Compound  Space group  Case  Functional  Remark  ΔE_f [eV]
tetragonal VNbMo₂O₁₀  P4mm  neutral niobium self-interstitial, supercell size: 28 atoms, reference: pure elements  DFT (PBEsol)  doubtful  -0.85
Sr7Pd2Ag2  Imm2  neutral Ag-on-Sr antisite (next to 3 Ag), 33-atom cell, from the pure elements  WC  doubtful: it includes the strain energy of another functional's geometry  1.07